Calculated properties

melt-quenched amorphous 49.1Ta2O5·26.3Nb2O5·24.6GeO2; r²SCAN+rVV10 (remark: a learned potential made the glass); harmonic specific heat at 100 K: 0.151 J/g·K; harmonic specific heat at 150 K: 0.223 J/g·K; harmonic specific heat at 200 K: 0.278 J/g·K; harmonic specific heat at 250 K: 0.320 J/g·K; harmonic specific heat at 300 K: 0.352 J/g·K; harmonic specific heat at 400 K: 0.395 J/g·K
amorphous Zr55Y45 oxide; r²SCAN+rVV10 (remark: a learned potential made the glass); harmonic specific heat at 100 K: 0.182 J/g·K; harmonic specific heat at 150 K: 0.285 J/g·K; harmonic specific heat at 200 K: 0.362 J/g·K; harmonic specific heat at 250 K: 0.416 J/g·K; harmonic specific heat at 300 K: 0.455 J/g·K; harmonic specific heat at 400 K: 0.503 J/g·K
melt-quenched amorphous 57.6In2O3·30.5MgO·11.9Al2O3; r²SCAN+rVV10 (remark: a learned potential made the glass); harmonic specific heat at 100 K: 0.177 J/g·K; harmonic specific heat at 150 K: 0.266 J/g·K; harmonic specific heat at 200 K: 0.336 J/g·K; harmonic specific heat at 250 K: 0.387 J/g·K; harmonic specific heat at 300 K: 0.424 J/g·K; harmonic specific heat at 400 K: 0.471 J/g·K
a-Co74Ta10Si16; DFT (r2SCAN) (remark: a learned potential made the glass; some cells are partly ordered); harmonic specific heat at 500 K: 0.363 J/g·K; harmonic specific heat at 600 K: 0.367 J/g·K
melt-quenched amorphous Ge50Si20Se30 (at.%); r²SCAN+rVV10 (remark: a learned potential made the glass); harmonic specific heat at 500 K: 0.367 J/g·K; harmonic specific heat at 600 K: 0.371 J/g·K
melt-quenched amorphous (In2O3)0.65(Ga2O3)0.35; r²SCAN+rVV10 (remark: a learned potential made the glass); harmonic specific heat at 500 K: 0.458 J/g·K; harmonic specific heat at 600 K: 0.472 J/g·K
melt-quenched amorphous Ga7Ge13Te80; r²SCAN+rVV10 (remark: a learned potential made the glass); harmonic specific heat at 100 K: 0.174 J/g·K; harmonic specific heat at 150 K: 0.193 J/g·K; harmonic specific heat at 200 K: 0.202 J/g·K; harmonic specific heat at 250 K: 0.206 J/g·K; harmonic specific heat at 300 K: 0.208 J/g·K; harmonic specific heat at 400 K: 0.211 J/g·K
amorphous Sc2O3; r²SCAN+rVV10 (remark: a learned potential made the glass); harmonic specific heat at 100 K: 0.232 J/g·K; harmonic specific heat at 150 K: 0.397 J/g·K; harmonic specific heat at 200 K: 0.527 J/g·K; harmonic specific heat at 250 K: 0.620 J/g·K; harmonic specific heat at 300 K: 0.686 J/g·K; harmonic specific heat at 400 K: 0.767 J/g·K
amorphous Ta52Ba19La17Ge12 oxide; r²SCAN+rVV10 (remark: a learned potential made the glass); harmonic specific heat at 500 K: 0.360 J/g·K; harmonic specific heat at 600 K: 0.372 J/g·K
melt-quenched amorphous Ge20Sb22Se58; r²SCAN+rVV10 (remark: a learned potential made the glass); harmonic specific heat at 500 K: 0.282 J/g·K; harmonic specific heat at 600 K: 0.283 J/g·K
melt-quenched amorphous Si42C58 (at.%, 2.608 g/cc); r²SCAN+rVV10 (remark: a learned potential made the glass); harmonic specific heat at 500 K: 1.05 J/g·K; harmonic specific heat at 600 K: 1.12 J/g·K
melt-quenched amorphous 79.8HfO2·6.7Ta2O5·5.6Al2O3·7.9ZrO2; r²SCAN+rVV10 (remark: a learned potential made the glass); harmonic specific heat at 100 K: 0.121 J/g·K; harmonic specific heat at 150 K: 0.182 J/g·K; harmonic specific heat at 200 K: 0.231 J/g·K; harmonic specific heat at 250 K: 0.267 J/g·K; harmonic specific heat at 300 K: 0.295 J/g·K; harmonic specific heat at 400 K: 0.330 J/g·K
melt-quenched amorphous 33.3In2O3·36HfO2·22.7SiO2·8GeO2; r²SCAN+rVV10 (remark: a learned potential made the glass); harmonic specific heat at 100 K: 0.155 J/g·K; harmonic specific heat at 150 K: 0.227 J/g·K; harmonic specific heat at 200 K: 0.282 J/g·K; harmonic specific heat at 250 K: 0.324 J/g·K; harmonic specific heat at 300 K: 0.356 J/g·K; harmonic specific heat at 400 K: 0.398 J/g·K
amorphous W65Si35; DFT (r2SCAN) (remark: a learned potential made the glass); harmonic specific heat at 100 K: 0.109 J/g·K; harmonic specific heat at 150 K: 0.140 J/g·K; harmonic specific heat at 200 K: 0.157 J/g·K; harmonic specific heat at 250 K: 0.168 J/g·K; harmonic specific heat at 300 K: 0.175 J/g·K; harmonic specific heat at 400 K: 0.182 J/g·K
melt-quenched amorphous Ti69N31; DFT (r2SCAN) (remark: a learned potential made the glass; some cells are partly ordered); harmonic specific heat at 100 K: 0.226 J/g·K; harmonic specific heat at 150 K: 0.352 J/g·K; harmonic specific heat at 200 K: 0.439 J/g·K; harmonic specific heat at 250 K: 0.498 J/g·K; harmonic specific heat at 300 K: 0.538 J/g·K; harmonic specific heat at 400 K: 0.587 J/g·K
melt-quenched amorphous Si0.68B0.27Zr0.05O0.59N0.85; r²SCAN+rVV10 (remark: a learned potential made the glass); harmonic specific heat at 500 K: 0.962 J/g·K; harmonic specific heat at 600 K: 1.04 J/g·K
a-Fe79B16C5; DFT (r2SCAN) (remark: a learned potential made the glass); harmonic specific heat at 500 K: 0.505 J/g·K; harmonic specific heat at 600 K: 0.514 J/g·K
amorphous Zn68Sn25Al7 oxide; r²SCAN+rVV10 (remark: a learned potential made the glass); harmonic specific heat at 500 K: 0.533 J/g·K; harmonic specific heat at 600 K: 0.549 J/g·K
amorphous Si21S58Se21; r²SCAN+rVV10 (remark: a learned potential made the glass); harmonic specific heat at 100 K: 0.298 J/g·K; harmonic specific heat at 150 K: 0.385 J/g·K; harmonic specific heat at 200 K: 0.447 J/g·K; harmonic specific heat at 250 K: 0.489 J/g·K; harmonic specific heat at 300 K: 0.518 J/g·K; harmonic specific heat at 400 K: 0.552 J/g·K
amorphous ZnGa2O4; r²SCAN+rVV10 (remark: a learned potential made the glass); harmonic specific heat at 100 K: 0.217 J/g·K; harmonic specific heat at 150 K: 0.316 J/g·K; harmonic specific heat at 200 K: 0.392 J/g·K; harmonic specific heat at 250 K: 0.450 J/g·K; harmonic specific heat at 300 K: 0.492 J/g·K; harmonic specific heat at 400 K: 0.548 J/g·K
melt-quenched amorphous (In2O3)0.658(SnO2)0.291(Ga2O3)0.051; r²SCAN+rVV10 (remark: a learned potential made the glass); harmonic specific heat at 100 K: 0.164 J/g·K; harmonic specific heat at 150 K: 0.238 J/g·K; harmonic specific heat at 200 K: 0.295 J/g·K; harmonic specific heat at 250 K: 0.337 J/g·K; harmonic specific heat at 300 K: 0.366 J/g·K; harmonic specific heat at 400 K: 0.403 J/g·K
melt-quenched amorphous 85.7HfO2·11.4Ta2O5·2.9La2O3; r²SCAN+rVV10 (remark: a learned potential made the glass); harmonic specific heat at 500 K: 0.325 J/g·K; harmonic specific heat at 600 K: 0.336 J/g·K
a-Co41Ta20Fe15B24; DFT (r2SCAN) (remark: a learned potential made the glass); harmonic specific heat at 500 K: 0.327 J/g·K; harmonic specific heat at 600 K: 0.333 J/g·K
melt-quenched amorphous Al0.8Hf0.2O0.64N0.64; r²SCAN+rVV10 (remark: a learned potential made the glass); harmonic specific heat at 500 K: 0.626 J/g·K; harmonic specific heat at 600 K: 0.658 J/g·K